DFT results

Calculations on gaseous AlH3 with r²SCAN+rVV10 yield a ΔE for 2 monomers → dimer, per dimer of -1.80 eV.